DFT results

When Ti4Cu3Ag3 (Amm2) is calculated with PET-OMat-S (machine-learned potential) (remark: not the ground state; doubtful: the cell and its end members may not have kept one structure), the energy of mixing from Ti2Cu3 and Ti2Ag3 in the I4/mmm structure is 48.45 meV/atom.